First-principles data

ordered AgAlS0.5Te0.5Se (space group #5) | LDA (remark: doubtful: it includes the strain energy of another functional's geometry) | mixing energy relative to Ag2Al2STe3 and Ag2Al2SSe3 in the C2 structure: 5.391 meV atom⁻¹